[r²SCAN] hexagonal HfZrN2 (P-6m2), Ta replacing Zr, site fraction 1/9: N(E) within ~0.4 eV of EF = 0.248 states/eV per atom
[PBEsol] trigonal Ni9Ag2AuC3 (P-3m1): magnetic moment = 0.12 Bohr magnetons per atom
[r2SCAN+SOC] trigonal Sn4Ge2STe5 (P3m1), neutral Ge on the Te site (site 1 of 5), 36-atom supercell, referenced to the pure elements (remark: doubtful: it includes the strain energy of another functional's geometry): energy of formation = 1.05 eV
[rev-vdW-DF2] PdCu2Sn2 (P-6m2), Pt substituting for Pd, 1 in 6 (remark: doubtful: it includes the strain energy of another functional's geometry): substitution energy E_sub = 0.04 eV
[PBEsol] rhombohedral Zr6V5BiC2 (R3m), middle pair (remark: doubtful: the cells may differ in a second way, such as a distortion that only some of them made, so their differences needn't come from the stated change): N(E) within ~0.4 eV of EF = 1.084 states/eV per atom
[r2SCAN+rVV10] zircon-type hafnium orthosilicate, Pd replacing Hf, site fraction 1/8: substitution energy E_sub = 13.28 eV
[PBEsol] rhombohedral Zr4C3P(11-20) surface (R-3m), 6.7-Å-thick slab: computed E_gap = 0.00 eV
[r²SCAN] orthorhombic GeGa2O4 (Ama2), F replacing O (site 1 of 3), site fraction 1/24: lattice parameter a = 8.333 Å, unit cell dimension b = 9.840 Å, cell length c = 5.111 Å, mean distance between the dopant and its 2 nearest neighbours = 1.933 Å, relative variation of the volume per atom = 1.884 %
[BEEF-vdW] trigonal dimolybdenum carbide (Mo2C) (P-31m), B replacing C (site 1 of 2), site fraction 1/9 (remark: doubtful: it includes the strain energy of another functional's geometry): substitution energy E_sub = 0.11 eV
[MACE-MPA-0 (machine-learned potential)] orthorhombic ScAsTe (Pnma): mean atomic volume = 22.7 Å3/atom
[HSE06] hexagonal Zr2V3Ir(10-10) surface (P63/mmc), 8.9-Å-thick slab: N(E) within ~0.2 eV of EF = 0.803 states/eV per atom
[r²SCAN] triclinic Ba2SrIn2As4 (P-1), neutral As vacancy (3-fold site), 36-atom supercell, referenced to the pure elements: energy of formation = 2.21 eV
[SCAN+rVV10] cubic RhCoZnSn (F-43m): N(E) within ~0.4 eV of EF = 0.417 states/eV per atom, spin polarization ratio near the Fermi energy = 0.13 %, largest atomic spin magnetic moment = 1.446 μB
[OFR2] V2W (P63/mmc), (10-10) surface, 12.7 Å film: work function φ = 4.49 eV
[r²SCAN] Y3CuAl3Si2 (P31m), Sn substituting for Al, 1 in 9: lattice parameter a = 6.976 Å, cell length c = 4.166 Å, mean distance between the dopant and its 6 nearest neighbours = 2.856 Å, relative variation of the volume per atom = 1.455 %
[PET-OMat-S (machine-learned potential)] Ta3Ir (Pm-3n): Poisson's ratio from the Hill-averaged bulk and shear moduli = 0.306, vL (polycrystal) = 4.540 km/s, transverse sound velocity vt of the polycrystalline aggregate = 2.400 km/s, Debye temperature (elastic) = 309.1 K
[PBEsol] trigonal CuSnSb(11-20) surface (P3m1), 10.1-Å-thick slab: average nearest-neighbor distance = 2.598 Å, slab thickness d between the centres of the outermost atoms = 9.274 Å, minimum interatomic distance = 2.513 Å
[HSE06] Zn2SiF8 (C2/m), (010) surface, 9.7 Å film: computed minimum direct energy gap = 6.032 eV
[r²SCAN] rhombohedral Sc2IrCo3 (R-3m), neutral Sc on the Ir site, 24-atom supercell, referenced to the pure elements: energy of formation = 2.63 eV
[HSE12] monoclinic AsP3 (Pm), free-standing 2D crystal, layer count 1 (remark: doubtful): electron affinity = 3.67 eV
[HSE06] orthorhombic uranium(V,VI) oxide (U3O8) (Cmmm), (100) surface, 10.4-Å-thick slab: magnetic moment = 0.18 Bohr magnetons per atom
[PET-MAD-S 1.6+D3(BJ) (machine-learned potential)] LaY3Cu4S4Te4 (P1): polycrystalline shear modulus in the Voigt-Reuss-Hill approximation = 27.40 GPa, E_VRH = 72.54 GPa, largest normal-mode wavenumber at the simulation cell's Brillouin-zone center = 304.5 cm^-1, enthalpy of mixing ΔH_mix from the P21/c end members YCuSTe and LaCuSTe = 4.230 meV atom⁻¹, Poisson's ratio from the Hill-averaged bulk and shear moduli = 0.324, vL (polycrystal) = 4.120 km/s
[SCAN+rVV10] Mg2Cd3S3Te2 (R3m), (11-20) surface, 8.5 Å film: ionisation energy = 5.74 eV
[rMGGAC] monoclinic Li2CaBr4(110) surface (C2/m), 8.1-Å-thick slab: ionisation energy = 7.50 eV
[r2SCAN0] orthorhombic K3F2Br (Immm), S replacing Br, site fraction 1/5: computed electronic gap between occupied and empty levels = 3.107 eV, net spin magnetisation per cell = 1 μB, largest atomic spin magnetic moment = 0.873 μB
[rVV10] rhombohedral Hf2TaSe6 (R-3), free-standing 2D crystal, 3 monolayers: work function φ = 5.07 eV
[PBEsol] tetragonal PtAu4Cu5(110) surface (P4/mmm), 7.9-Å-thick slab: work function φ = 5.10 eV
[MS-B86bl] trigonal Ca3Mg4Y2(10-10) surface (P-3m1), 9.5-Å-thick slab (remark: doubtful: it includes the strain energy of another functional's geometry): E_surf = 0.82 J/m²
[r2SCAN+SOC] trigonal TiNi2Si6 (P-3m1), Hf replacing Ti, site fraction 1/4: N(E) within ~0.4 eV of EF = 0.344 states/eV per atom
[r²SCAN] monoclinic Pd3In4 (C2/m) (remark: doubtful: two programs disagree under PBEsol): lattice parameter a = 7.159 Å
[PBEsol] tetragonal SrMg2Ir2 (I4/mmm): formation energy from the elements = -0.17 eV/atom
[HSE06] cubic ZrAuZn2(110) surface (F-43m), 6.8-Å-thick slab (remark: doubtful: it includes the strain energy of another functional's geometry): E_surf = 1.35 J/m²